DFT results

formula	symmetry	system	method	remark	result
Y2Pb	P4/nmm	on the lattice of Y2Sb	PBEsol	-	GH 40.21 GPa; Young's modulus (Voigt–Reuss–Hill average) 101.8 GPa; second-order elastic constant C11 107.6 GPa; second-order elastic constant C12 59.34 GPa; second-order elastic constant C13 40.06 GPa; second-order elastic constant C33 160.3 GPa
C4H24F12N12Zr2	P-1, no. 2	-	HSE06	doubtful: this method may have relaxed the cell to another structure than the given one	volume per atom 11 Å^3/atom
MoSeTe	Cm, no. 8	biaxial ε∥ = -0.5%, (100) plane	LDA	-	volume per atom 22 Å^3/atom
YZrSbO6	P-31m	-	LDA	doubtful	directional harmonic mean hole mass ⟨1/mh*⟩⁻¹ 2.287 m0
InAlS3	P63/mmc, no. 194	-	PBEsol	without LO-TO splitting	maximum zone-center phonon frequency (no LO-TO splitting) 450 cm-1
Hf2MoCo6Al3	P4/mmm, no. 123	biaxial ε∥ = +3.6%, (001) plane	PBEsol	-	magnetic moment per atom 0.3 μB per atom
TiVSn2S8	P2/m, no. 10	-	BEEF-vdW	-	electronic DOS in a window of about ±0.4 eV centered on the Fermi energy 0.362 states/eV per atom; near-EF spin polarization 54.07 %; maximum spin magnetic moment on a single atom 0.969 μB
NaN3	R-3m	-	rMS-RPBEl	-	volume per atom 16 Å^3/atom
FeRh2Ge	I4/mmm, no. 139	two-up, one-down spin sequence	LDA	-	calculated energy gap 0.0 eV
RhCo5Ni4	P3m1, no. 156	-	r²SCAN	-	mass per unit volume 9.471 g/cm³; mean nearest-neighbor separation 2.453 Å; lattice constant a 2.518 Å; lattice parameter c 20.18 Å; mean distance between the rhodium site and the 12 closest atoms 2.553 Å
KRuO3	P21/c	-	HSE06	-	magnetic moment per atom 0.2 μB per atom
Pd3CuO	Pm-3m, no. 221	-	PBEsol	-	bulk modulus 168 GPa
CaTeF6	C2/m, no. 12	-	optB88-vdW	-	calculated energy gap 4.5 eV
PbB2ZrO6	R-3, no. 148	-	HSE06	-	calculated energy gap 5.5 eV
Sc3Au4	I4/mmm	on the lattice of Sc3Cu4	r²SCAN	-	mean nearest-neighbor separation 2.693 Å; mean distance between the Au site and its first-shell neighbors 2.874 Å
Na2NbVS4	P-6m2	-	r²SCAN	-	minimum optical phonon frequency ω_min at the Γ point (imaginary modes negative) 60.90 cm-1
WMoCo6	P-6m2	-	LDA	-	magnetic moment per atom 0.2 μB per atom
Sr2AuGa	Amm2, no. 38	-	PBEsol	-	formation energy -0.5 eV atom⁻¹
KB6	Pm-3m	-	PBEsol	-	formation energy 0.0 eV atom⁻¹
Li2BeSnSe4	I-4, no. 82	-	GLLB-SC	doubtful	electron effective mass m* 0.37 m0
Sr2Pt4Si3	I-4m2	-2% biaxial strain in the (100) plane	PBEsol	-	electronic DOS in a window of about ±0.2 eV centered on the Fermi energy 0.589 states/eV per atom; E_strain 8.233 meV per atom; mean in-plane stress σ∥ (positive = tensile) -3.486 GPa
Fe14AlPb	Cmmm	-	PBEsol	-	magnetic moment per atom 1.9 μB per atom
BaSrTl4O4	P2/m, no. 10	-	HSE06	doubtful: it includes the strain energy of another functional's geometry	formation energy -1.4 eV atom⁻¹
TaV6	I4/mmm, no. 139	in the unit cell of TaNb6	r²SCAN	-	electronic DOS in a window of about ±0.2 eV centered on the Fermi energy 2.153 states/eV per atom; second-order elastic constant C11 93.30 GPa; second-order elastic constant C12 38.81 GPa; second-order elastic constant C13 44.06 GPa; second-order elastic constant C33 88.31 GPa; second-order elastic constant C44 -12.34 GPa
BeZrIrAl	F-43m	-	PBEsol	-	calculated smallest valence-to-conduction band gap at the same k-point 1.179 eV
Zr2FeIr2CoAl2	P-4m2, no. 115	under uniaxial strain of +0.5% in the [001] direction	PBEsol	-	volume per atom 15 Å^3/atom
Ta4Ru5Ag	C2/m, no. 12	-	PBEsol	-	formation energy -0.2 eV atom⁻¹
C3H6N10O3	P1	at 2 GPa	HSE06+D3(BJ)	-	calculated energy gap 2.2 eV
RuZr2N	Immm, no. 71	in the unit cell of TiZr2N	rMS-RPBEl	-	electronic DOS in a window of about ±0.2 eV centered on the Fermi energy 0.927 states/eV per atom; avg. Fermi velocity vF 2.505 10⁵ m/s
wurtzite GaP	P63mc, no. 186	[1-100], [11-20] shear strain component = +1.12%	HSE06	-	mean nearest-neighbor separation 2.357 Å; d_min(P–first shell) 2.357 Å; maximum first-shell P–neighbour separation r_max 2.372 Å
Y2TiCu6	P6/mmm, no. 191	-	PBEsol	-	volume per atom 16 Å^3/atom
NbGeO4	Cmmm	+2% biaxial strain in the (001) plane, other dimensions held	PET-OMAD-S (machine-learned potential)	-	E_strain 13.06 meV per atom; mean in-plane stress σ∥ (positive = tensile) 9.343 GPa